Calculated properties

Q: What does HISS give for an O vacancy near the interface of amorphous ZrO2 on amorphous SiO2 (0.3 Å into the amorphous ZrO2 from interface 1) (remark: one site in one model; shallow levels aren't counted; a lower structure may be missing)?
A: The thermodynamically stable charge state with EF at the valence band maximum of amorphous ZrO₂ is 2 e and the equilibrium charge state at EF = EC in a-ZrO₂ is -2 e.

Task: estimate the DD-r2SCAN result for osmium on the titanium site in antiferrodistortive SrTiO₃ (net spin 1 μB at charge +3 and 2 μB at charge +2) (remark: depends on the cell's size; may include a distortion of the host itself; such values missed their lab check).
Answer: vertical emission energy for radiative capture of an electron by the defect in charge state +3 1.75 eV, vertical photoionization energy for electron emission from charge state +2 3.41 eV, vertical PL energy, valence band hole captured by the defect at q = +2 0.34 eV and E_abs for hole photoemission to the valence band from q = +3 (vertical) 2.00 eV

Task: estimate the r2SCAN+rVV10 result for the band of the rock of CH2 bonded to two Mo and O (mixed with the twist of CH2 bonded to two Mo and O; one mode per cell) at the reacting site after the step OMe* → H2C=O* + H* (earlier: OMe is adsorbed alone) on uncovered (110) face of molybdenum (1.1 nm² cell) (remark: not checked against measurements; the product may have lower forms).
Answer: IIR per cell (E ⊥ surface) 0.0 km/mol

Q: What does DFT-r2SCAN give for diffusion of interstitial manganese in TaB₂ in No. 191?
A: The μ(Mn) in the lowest-energy state is 0 μB, the defect-induced volume change upon relaxation, lowest-energy state is 18.7 Å³ and the nearest manganese-boron separation in the lowest-energy state is 1.91 Å.

Task: estimate the DFT-HSE06 result for gallium on the magnesium site next to lithium on the magnesium site in rock-salt MgO (charge +1, spin 1/2, about Cs symmetry, nucleus: Ga with 6 O at 1.99 to 2.06 Å, part of the defect, 3.61 Å from the atom with the most spin) (remark: HSE06, which gave the structure, may spread the hole too far).
Answer: ⁶⁹Ga quadrupolar coupling constant CQ -2.94 MHz, asymmetry parameter of the electric-field-gradient (EFG) tensor 0.72 and net unpaired spin inside the atomic Voronoi polyhedron -0.001 electrons

Task: estimate the HSE06 on r2SCAN geometries result for an O atom (bonded to 2 Ga and 2 Zn; 3.69 Å from the defect) at an O vacancy with one H 3.3 Å away (charge -1; as H on metal; the missing O was bonded to 2 Ga and 1 Zn; the metals nearest to the vacant site are In at 1.5 Å, Ga at 1.8 Å, Zn at 2.1 Å, In at 3.2 Å and Ga at 3.3 Å) in amorphous oxide with a metal composition of In:Ga:Zn = 1:2:1 (remark: such values missed their lab check; a learned potential made the glass; metals trap two of the electrons, and in HSE06 such forms are almost never as stable as charge +1; the sign means little, as η is near 1).
Answer: C_Q(¹⁷O) -2.15 MHz

Task: estimate the DFT (LDA) result for antipolar orthorhombic (Pbca) Hf₀.₅Zr₀.₅O₂ doped with 3.12 cat.% Ba, charge-compensated by oxygen vacancies on 1.56% of the O sites (clamped to the polar phase's (111) plane at +2% biaxial strain, in its own lowest orientation, one quasi-random Zr16Hf15BaO63 cell) (remark: not checked against measurements).
Answer: calculated Eg (counting any defect levels) 3.76 eV

Q: What does r2SCAN+rVV10//rev-vdW-DF2 give for an adlayer of Cp on Al/Cu-terminated η2-CuAl(001) (axes b < c < a) (1.48 nm² cell) (remark: not checked against measurements)?
A: The average formation energy per adsorbed species at 0.7 per square nanometre, relative to CH₄ and H₂ in the gas phase is 5.50 eV, the average formation energy per adsorbed species at 1.4 per square nanometre, relative to CH₄ and H₂ in the gas phase is 5.60 eV, the average formation energy per adsorbed species at 2.0 per square nanometre, relative to CH₄ and H₂ in the gas phase is 5.62 eV, the average formation energy per adsorbed species at 2.7 per square nanometre, relative to CH₄ and H₂ in the gas phase is 5.66 eV, the average formation energy per adsorbed species at 3.4 per square nanometre, relative to CH₄ and H₂ in the gas phase is 5.90 eV and the average formation energy per adsorbed species at 4.1 per square nanometre, relative to CH₄ and H₂ in the gas phase is 6.04 eV.

Task: estimate the DFT-r2SCAN result for an O atom (bonded to 3 Ga; 3.20 Å from the defect) at an O vacancy holding two H (charge +2; as one H on metal and a hydroxyl; the missing O was bonded to 3 Ga; nearest metals Ga at 1.8 Å, Ga at 1.8 Å, Ga at 2.3 Å, Ga at 2.9 Å and Ga at 3.3 Å) in Ga₂O₃ (amorphous) (remark: such values missed their lab check; a learned potential made the glass).
Answer: C_Q(¹⁷O) 4.36 MHz and EFG tensor asymmetry 0.85

Q: What does HSE06 ΔSCF on r2SCAN+rVV10 geometries give for a surface In atom (bonded to 5 O, and to Cl of the adsorbate; 1.6 Å below the adsorbate-free surface's top heavy atom) beside reacted HCl (split into Cl (on In) and H (on O)) on fluorinated bixbyite In₂O₃(111) at a bridging F coverage of 3.4 nm⁻² (coverage 0.56 per nm²) (remark: its lab check passed, but had no case like this; its calibration, in a metal, may not carry over; other products may be lower)?
A: The In 3d5/2 binding energy (referenced to the vacuum level of the adsorbate-free surface, calibrated to one measured line) is 450.78 eV.

Q: What does ωB97X-D3(BJ) give for the transition state for gas-phase ligand exchange between SnHCl₃ and BH₃ to give SnH₂Cl₂ and BH₂Cl (singlet path)?
A: The absolute value of the imaginary frequency is 96 cm-1, the d(Sn–B) of the additional bond between the reactants is 2.63 Å, the Mayer bond order for the additional inter-reactant Sn-B bond is 0.20 and the sum of Hirshfeld charges on the atoms of the first reactant is 0.17 e.

Task: estimate the HSE06 on r2SCAN geometries result for an O atom (bonded to 2 In and 1 Ga; to 3 In and 1 Ga without the defect; 2.29 Å from the defect) at an O vacancy (charge +2; the missing O was bonded to 2 In and 1 Ga; nearest metals Ga at 2.0 Å, In at 2.2 Å, In at 2.6 Å, In at 3.0 Å and Ga at 3.4 Å) in a-InGaO (In:Ga = 2:1) (remark: such values missed their lab check; a learned potential made the glass).
Answer: C_Q(¹⁷O) 5.59 MHz

Q: What does r2SCAN+rVV10 give for a gain peak (mostly the rock of CH3 bonded to C) in the infrared difference spectrum (after less before, reacting groups only, field normal to the surface, 20 cm-1 line width) of the step Hf(NEtMe)4 → Hf(NEtMe)3* + NEtMe* on bare β-Si3N4(0001) (1.5 nm² cell) (remark: such values missed their lab check in r2SCAN+rVV10; the product may have lower forms)?
A: The ν̃_harm is 1219 cm-1.

Q: What does ωB97X-D3(BJ) give for the transition state of the gas-phase ligand exchange PtH2(MeCp)(CH3) + AlH3 → PtH3(MeCp) + AlH2(CH3) (singlet path, step 1 of 2)?
A: The d(Pt–C) for the bond broken by the reaction is 2.12 Å, the platinum-carbon bond order from Mayer analysis for the bond that the reaction breaks is 0.74, the d(Al–H) for the bond broken by the reaction is 1.61 Å, the aluminum-hydrogen bond order from Mayer analysis for the bond that the reaction breaks is 0.81, the Pt-H internuclear distance for the bond formed in going from reactants to products is 2.33 Å and the Mayer bond order (MBO) of the Pt–H bond created during the reaction is 0.09.

Task: estimate the r2SCAN+rVV10 result for Cl-substituted anatase TiO₂(001), with 7.0 O/nm² of the initially bare surface replaced by 2 Cl per O (1.28 nm² cell) (remark: a rebuilt layer, which a real surface needn't reach; the starting surface has a lower form).
Answer: highest occupied state of the slab's upper half relative to the vacuum level -8.42 eV and lowest unoccupied eigenvalue of the upper half of the slab, aligned to the vacuum level -6.19 eV

Q: What does ωB97M-V/SMD//B3LYP-D4 give for Ta–N bond scission in TaO(OH)₂-NHTaO(OH)₂ (oxidized Ta nitride surface cluster) by aqueous H₂O₂ with retention of the O–O bond (3 further explicit waters, etchant at 1 mol/L, a path on which the metal first binds the new group) (remark: this method missed its lab check; the metal has fewer neighbors than in many solids, so may react far more easily than its film; the metal may hold too few waters; ωB97M-V's barriers on metals are below measured ones; forms with a further bridge, which can be much lower, were left out)?
A: The Gibbs free energy barrier at 25 °C (largest rise from the reactants or any preceding minimum) is 43.0 kJ/mol and the log10 of the Eyring rate constant per bond (s⁻¹) at 25 °C and 1 M etchant is 5.3.

Task: estimate the PBEsol ΔSCF on r2SCAN+rVV10 geometries result for a surface W atom (bonded to 10 W, and to C of the adsorbate; level with the adsorbate-free surface's top heavy atom; one of 3 alike) beside reacted CF2 (split into CF (on W) and F (on W)) on uncovered (110) face of tungsten (coverage 0.88 per nm²) (remark: its lab check passed, but had no case like this; other products may be lower).
Answer: EB(W 4f7/2) (EF = 0, calibrated to one experimental line) 31.18 eV and W 4f7/2 BE shift from the substrate signal -0.21 eV

Q: What does r2SCAN on r2SCAN+rVV10 geometries give for a surface Zr atom (bonded to 6 O, and to N of the adsorbate; 1.3 Å below the adsorbate-free surface's top heavy atom) beside intact adsorbed BuNH2 on ZrO₂(1̄11) (monoclinic, hydroxylated, bridging OH at 4.5 nm⁻²) (coverage 0.75 per nm²) (remark: a bond of the surface opens)?
A: The atoms-in-molecules (AIM) charge on Zr in the ground state is 2.66 e and the Q_Bader of Zr (final state, incl. core-hole charge) is 2.69 e.

Q: What does a mean-field microkinetic model on rev-vdW-DF2 (worse than guessing on published processes) give for thermal ALD of Cu on Cu(111) from Cu(hfac)2, then SiH4 (doses: 10 Pa for 2 s then 100 Pa for 10 s, with 5 s purges, hfac: hexafluoroacetylacetonate) (remark: this model missed its lab check; the precursor already loosens a ligand as it lands; the model has no sink for the precursor's carbon, so any that stays limits growth; no growth of Cu, with solid C favoured; that may be false, as this functional puts deposition too far uphill)?
A: The net Cu deposition per ALD cycle at 100 °C is 0.00 atoms/nm², the net Cu deposition per ALD cycle at 200 °C is 0.00 atoms/nm², the net Cu deposition per ALD cycle at 300 °C is 0.00 atoms/nm² and the net Cu deposition per ALD cycle at 400 °C is 0.00 atoms/nm².

Q: What does harmonic transition-state theory on rev-vdW-DF2 give for the surface reaction CCCH₂CH₂C(O)O* + O* ⟶ CCCH₂CHC(O)O* + OH* on the Ir(100) slab (remark: this method missed its lab check on barriers; the barrier may be too low, as DFT didn't follow the whole path)?
A: The log10 of the forward reaction rate per site in s⁻¹ at unit coverages and 200 °C is 0.1, the log10 of the forward reaction rate per site in s⁻¹ at unit coverages and 300 °C is 2.2, the log10 of the forward reaction rate per site in s⁻¹ at unit coverages and 400 °C is 3.7 and the common logarithm of the rate constant of the back reaction in s⁻¹ per site, at 300 °C and unit coverages is 2.7.

Task: estimate the HSE06 on r2SCAN geometries result for a Zn atom (bonded to 4 O; 3.79 Å from the defect) at interstitial H (charge -1; as H on metal; nearest metals Zn at 1.7 Å, Ga at 1.8 Å, Zn at 2.2 Å, Zn at 3.0 Å and Zn at 3.1 Å) in amorphous Ga-Zn oxide (Ga:Zn = 1:5) (remark: such values missed their lab check; a learned potential made the glass; usually not the lowest form at this charge).
Answer: ⁶⁷Zn NQCC (C_Q) -15.4 MHz

Q: What does optB88-vdW//rev-vdW-DF2 give for Al(C₂H₅)₃ adsorbed on Al-terminated Al₃Ti(110) precovered with 10.0 Cl per nm² (1.4 nm² cell) (remark: the same calculation in rev-vdW-DF2 missed its lab check on clean surfaces; the surface itself rearranges; the layer has a lower arrangement that the search missed; may include a further rebuilding of the surface)?
A: The E_ads (negative if bound) is -1.04 eV.

Task: estimate the r2SCAN with semicore states result for an O atom (bonded to 3 In at 2.11 to 2.16 Å) in amorphous oxide with a metal composition of In:Ga:Zn = 4:1:1 (defect-free, quenched sample 5) (remark: such values missed their lab check; a learned potential made the glass).
Answer: C_Q(¹⁷O) 3.07 MHz

Task: estimate the LAK on r2SCAN geometries result for a Zn atom (bonded to 4 O at 1.90 to 2.04 Å) in a-InZnO (In:Zn = 1:2) (defect-free, quenched sample 4) (remark: such values missed their lab check; a learned potential made the glass; the sign means little, as η is near 1).
Answer: ⁶⁷Zn NQCC (C_Q) 12.6 MHz